Computed values

When Sr3Hg2 in No. 127 (r2SCAN structure) is calculated with r²SCAN (remark: a lower, magnetic state may exist), the product ρλ of resistivity and mean free path (constant mean free path, along a) is 27.5 ×10⁻¹⁶ Ω m², the product ρλ of resistivity and mean free path (constant mean free path, along c) is 18.0 ×10⁻¹⁶ Ω m² and the product ρλ of resistivity and mean free path (constant mean free path, from the conductivity's mean over directions) is 23.4 ×10⁻¹⁶ Ω m².
We ran rev-vdW-DF2 on the reaction HF* + O* → OH* + F* on Al-terminated θ-CuAl2(001) and found that its F-H distance in the transition state (breaking bond) is 0.99 Å, its H-O distance in the transition state (forming bond) is 1.56 Å, its magnitude of the transition state's imaginary frequency (rigid slab) is 88 cm-1, its net Bader charge on the adsorbate in the transition state is -1.75 e and its zero-point correction to the forward barrier is 0.04 eV.
When a zinc substitutional paired with interstitial iron (Zn_Si–Fe_i) in Si-I (net spin 4 μB at charge 0 and 3 μB at charge -1) is calculated with r²SCAN (remark: such values missed their lab check), the relaxation energy (charge 0, from the geometry of charge -1) is 0.07 eV, the Huang Rhys factor (charge 0, from the geometry of charge -1) is 3.6, the effective phonon energy (charge 0, along the 0/-1 configuration coordinate) is 18 meV, the relaxation energy (charge -1, from the geometry of charge 0) is 0.07 eV, the Huang Rhys factor (charge -1, from the geometry of charge 0) is 3.9 and the effective phonon energy (charge -1, along the 0/-1 configuration coordinate) is 19 meV.
When the band of the symmetric Mo-Cl stretch of Cl bonded to Mo (one mode per cell) at the reacting site before the step O-MoCl4* + NH3 → O-MoCl3(NH2)* + HCl (earlier: MoCl5 binds at O-H and loses Cl as HCl) on hydroxylated (101) face of α-cristobalite SiO2 with 4.9 OH nm⁻² present as single silanols (1.6 nm² cell) is calculated with GGA-PBEsol (remark: such values missed their lab check in r2SCAN+rVV10), the harmonic wavenumber is 404 cm-1.
We ran a collision-limit estimate on ωB97M(2)//PBE0-D3(BJ) on the gas-phase reaction Si(NMe2)3(OCH2CF3) → Si(NMe2)3 + OCH2CF3 (remark: not checked against measurements) and found that its log10 of an upper bound on the high-pressure rate constant in s⁻¹ (200 °C) is -36.6, its log10 of an upper bound on the high-pressure rate constant in s⁻¹ (300 °C) is -26.5 and its log10 of an upper bound on the high-pressure rate constant in s⁻¹ (400 °C) is -19.4.
We ran PBEsol on HSE06 geometries on aluminum incorporated on the gallium sublattice paired with a zinc vacancy defect (Al_Ga–Vac_Zn) in InGaZnO4 in No. 10 (Ga and Zn ordered in rows, charge -1, spin 1/2, about C1 symmetry, nucleus: O with 1 Ga at 1.90 Å and 1 Zn at 1.99 Å, with the most spin) (remark: this charge is never the stable one) and found that its isotropic ¹⁷O hyperfine coupling a is -20.2 MHz, its axial ¹⁷O hyperfine coupling b (A∥ = a + 2b) is -80.5 MHz, its quadrupole coupling eQVzz/h of ¹⁷O is -6.84 MHz and its net spin on the atom (in its Voronoi cell) is 0.549 electrons.
We ran PBEsol ΔSCF on r2SCAN+rVV10 geometries on a surface Zr atom (bonded to 6 O, and to N of the adsorbate; 1.8 Å below the adsorbate-free surface's top heavy atom; one of 2 alike) beside reacted benzotriazole (split into C6H4N3 (on Zr) and H (on O)) on hydroxylated monoclinic ZrO2(-111) surface (4.5 bridging OH/nm²) (coverage 0.75 per nm²) (remark: its lab check passed, but had no case like this; other products may be lower; less sure for a transition metal in a compound) and found that its core-level Zr 3d5/2 binding-energy shift (relative to the substrate's own line) is 0.01 eV.
When an extra Cu atom in amorphous phosphosilicate with eight Si per P (charge +2, Fermi level at mid-gap, mean over cells' lowest sites) is calculated with r²SCAN (remark: not checked against measurements; the glass is a bond-switching model), the solution energy (against bulk Cu) is 4.13 eV and the solution energy (against a free Cu atom) is 0.23 eV.